PBE gives BaF2 [I4/mmm] a magnetization M of 0.0 μ_B/atom.
r2SCANh predicts that tetragonal KBa2InO4 [I-42m, No. 121] has a magnetization M of 0.0 μ_B/atom.
PBE gives La2Fe2S5 [P21] a magnetization M of 0.0 μ_B/atom.
HSE06 gives cubic magnesium telluride (MgTe) [Fm-3m, No. 225] a magnetization M of 0.0 μ_B/atom.
r2SCAN+rVV10 gives tetragonal Cs4AsI [I41/amd, No. 141] a magnetization M of 0.0 μ_B/atom.
PBE predicts that tetragonal titanium sesquioxide (Ti2O3) [P-4m2, No. 115] has a magnetization M of 0.0 μ_B/atom.
r2SCAN+U predicts that rhombohedral Li2MnWO6 [R3, No. 146] has a magnetization M of 0.0 μ_B/atom.
r²SCAN gives orthorhombic VW6BC2 [Cmc21, No. 36] a magnetization M of 0.0 μ_B/atom.